Compound & Symmetry & System & Method & Remark & Result \\
\hline
zinc-blende CdS & - & Pd(Cd) center & DD-RSH-CAM & - & zero phonon line (hole capture at charge -1) 1.87 eV; relaxation energy (hole capture at charge -1) 0.36 eV; mean phonon energy (hole capture at charge -1) 27 meV; lower bound on the Huang Rhys factor (hole capture at charge -1) 13.2; classical barrier to nonradiative capture (hole capture at charge -1) 1.61 eV; emission peak if radiative (hole capture at charge -1) 1.51 eV \\
amorphous oxide of In and Ga in the atomic ratio 1:5 & - & Ga atom (bonded to 6 O at 1.86 to 2.15 Å), defect-free quenched configuration #7 & LAK on r2SCAN geometries & such values missed their lab check; a learned potential made the glass & quadrupole coupling C_Q of ⁷¹Ga -25.9 MHz \\
amorphous oxide of Ga and Zn in the atomic ratio 1:5 & - & O atom (neighbours Ga at 1.89 Å (which has 4 O), Zn at 1.96 Å (4 O), Zn at 2.08 Å (5 O), Zn at 2.23 Å (4 O)), defect-free, melt-quenched sample 3, broadened by 1 eV, energy scale aligned to the experimental peak of ZnO & r2SCAN with half a core hole & not checked against measurements; a learned potential made the glass & peak cross-section of the O K-edge absorption (1st of 4 peaks) 1.32 Mb; peak cross-section of the O K-edge absorption (2nd of 4 peaks) 1.36 Mb; peak cross-section of the O K-edge absorption (3rd of 4 peaks) 0.46 Mb; peak cross-section of the O K-edge absorption (4th of 4 peaks) 0.51 Mb \\
amorphous In-Ga oxide (In:Ga = 1:1) & - & O atom (bonded to 1 In and 2 Ga; 3.46 Å from the defect) at an O vacancy (charge 0; the missing O was bonded to 3 Ga; nearest metals Ga at 1.5 Å, Ga at 1.6 Å, Ga at 2.4 Å, In at 3.4 Å and Ga at 3.4 Å) & HSE06 on r2SCAN geometries & such values missed their lab check; a learned potential made the glass & quadrupole coupling C_Q of ¹⁷O 5.74 MHz \\
cubic Y2O3 & Ia-3 & Mn on Y's site, on the Y site with 6 O neighbours at a mean 2.28 Å, net spin 4 μB at charge +2 and 3 μB at charge +1 & DD-r2SCAN & the same atoms are lower as another defect; the host also self-traps holes; from an extrapolated curve; such barriers missed their lab check, and real ones can be far lower & classical capture barrier from the configuration-coordinate curves (hole capture at charge +1) 0.03 eV; Marcus capture barrier (hole capture at charge +1) 0.05 eV \\
amorphous indium gallium zinc oxide with an atomic ratio of In:Ga:Zn = 1:3:6 & - & Ga atom (neighbours O at 1.81, 1.84, 1.86 and 1.90 Å; nearest metal Zn at 3.01 Å), defect-free quenched configuration #7 & r²SCAN & not checked against measurements; a learned potential made the glass & initial-state Ga 1s binding-energy shift (relative to its element's mean in the defect-free film) 0.06 eV \\
Be & No. 194 & under [0001] uniaxial tensile stress & r²SCAN & - & strain energy (at 15% tensile strain) 132.0 meV/atom; strain energy (at 17.5% tensile strain) 161.8 meV/atom; strain energy (at 20% tensile strain) 191.5 meV/atom; strain energy (at 22.5% tensile strain) 220.9 meV/atom; strain energy (at 25% tensile strain) 249.6 meV/atom \\
hydroxyl-terminated α-Al2O3(0001) at a bridging OH coverage of 15.3 nm⁻² & - & Co atom (in C5H5Co; bonded to 5 C, and to 3 O of the surface) of the adsorbed product of the step O-H* + CoCp2 → O-Co(C5H5)* + CpH, θ = 0.73 nm⁻² & HSE06 ΔSCF on r2SCAN+rVV10 geometries & its lab check passed, but had no case like this; the program warned about the relaxation's electronic state; its calibration, in a metal, may not carry over; the product may have lower forms; less sure, as electrons probably drifted into a level that the hole pulls down; about the mean of a spin-split line; functionals disagree widely; less sure for a transition metal in a compound & core-level Co 2p3/2 binding energy (from the vacuum level of the adsorbate-free surface, calibrated to one measured line) 785.23 eV \\
amorphous HfO2 with 6.7 OH groups/nm² & - & Ga atom (bonded to 3 Cl, and to O of the surface) of intact adsorbed GaCl3, θ = 0.84 nm⁻² & r2SCAN ΔSCF on r2SCAN+rVV10 geometries & its lab check passed, but had no case like this; one small patch, and a learned potential made the glass; its calibration, in a metal, may not carry over; a bond of the surface opens & core-level Ga 2p3/2 binding energy (from the vacuum level of the adsorbate-free surface, calibrated to one measured line) 1123.14 eV \\
interstitial C near the interface of SiO2 on 4H-SiC(1-100) & - & 6.2 Å into the 4H-SiC from interface 2, bonded to 1 C + 2 Si at charge +2, bonded to 4 Si at charge -2 & HSE & one site in one model; its depth differs with its charge; this method missed its lab check; includes rebonding & vertical level above valence band of 4H-SiC (charge 0 to -1) 3.11 eV; relaxation energy after the vertical transition (charge 0 to -1) 0.82 eV; vertical level above valence band of 4H-SiC (charge -1 to 0) 1.72 eV; relaxation energy after the vertical transition (charge -1 to 0) 0.57 eV; mass-weighted displacement ΔQ between the charge states (0/-1) 10.3 amu^½ Å \\
β-Si3N4(0001) with 6.0 Cl and 6.0 NH per nm² & - & recoil ejection of SiCl from the surface, kick along the outward normal to the group SiCl as a whole, which has 3 Si-N bonds to the surface and whose Si lies 1.80 Å below the highest atom, 1.50 nm² cell at 0 K, one trajectory after a recoil of 33.22 eV, the departing fragment being the kicked atoms with any ligands that hung on them, less any that have broken away & r2SCAN molecular dynamics & - & force pulling the departing fragment back (at 5.39 fs) 7.49 eV/Å; force pulling the departing fragment back (at 10.87 fs) 9.02 eV/Å; force pulling the departing fragment back (at 16.49 fs) 6.71 eV/Å; force pulling the departing fragment back (at 23.2 fs) 4.04 eV/Å; force pulling the departing fragment back (at 29.08 fs) 2.91 eV/Å; force pulling the departing fragment back (at 36.12 fs) 3.07 eV/Å \\
reaction Ir(cod)(Cp)* + O* → Ir(cyclo[CCHCHCHCH])(cod)* + OH* on Ir(100) & - & cod: 1,5-cyclooctadiene & RPBE//rev-vdW-DF2 & this method puts whole depositions too far uphill; an adsorbate's ring lies on the surface, and has nearly left its metal & reaction energy (each species adsorbed separately) -2.74 eV \\
the aqueous conversion of [Pb(C6H5O2)(H2O)2]⁺ (distorted seesaw, singlet, ligand bound by 1 phenolic O and 1 phenolic OH, protonated at coordinated phenolic O) to [Pb(C6H5O2)(H2O)4]⁺ (square pyramidal, singlet, ligand bound by 1 phenolic O, protonated at phenolic O) & - & balanced by liquid water; ligand, in any protonation state: catecholate & r2SCAN-D4/SMD//B3LYP-D4 with no outer waters & not checked against measurements & standard Gibbs energy change at 25 °C 14.3 kJ/mol \\
AlN (P63mc) with Ge on 1.39% of the Al sites (6.7×10²⁰ cm⁻³) & - & periodic array of neutral dopants, at the undoped r2SCAN lattice, no spin-orbit coupling & r²SCAN & not checked against measurements & shift of the valence band edge on doping (aligned at the host's cores) -0.006 eV; spectral weight kept by the valence band edge 98 %; share of the valence band edge on Ge 0.3 %; spin splitting of the valence band edge (minority minus majority) 0.017 eV \\
clean (10-10) surface of GaN & - & reaction PH3(g) → PH2* + H* (dissociative adsorption; PH2 goes to the Ga atom and H to the N atom) at two top atoms that face each other across a trough (bare Ga and bare N), lateral cell area of 1.32 nm² & transition-state theory on rev-vdW-DF2//r2SCAN+rVV10 & r2SCAN+rVV10 missed its lab check on barriers & log10 of the rate constant of crossing the barrier in s⁻¹ (from the adsorbed state, 700 °C) 12.0; log10 of the rate constant of crossing the barrier in s⁻¹ (from the adsorbed state, 900 °C) 12.1; log10 of the rate constant of crossing the barrier in s⁻¹ (from the adsorbed state, 1100 °C) 12.3 \\
one Cl atom on free-standing monolayer 1H-WS2 lacking two S atoms, one from each face and as near each other as possible & - & - & RPBE-D3(0) on r2SCAN+rVV10 geometries & barely checked against measurements & binding energy (at its deepest site, against the free atom, positive if bound) 2.85 eV; energy relative to ½ Cl2 (at its deepest site) -1.55 eV; energy relative to an adatom on the pristine sheet (at its deepest site) -2.00 eV \\